When double perovskite barium magnesium tungstate is calculated with r2SCANh, the calculated minimum vertical gap between the valence and conduction bands is 4.23 eV, the mass density is 7.24 g/cm^3 and the decomposition energy (negative if stable) is -53 meV atom⁻¹.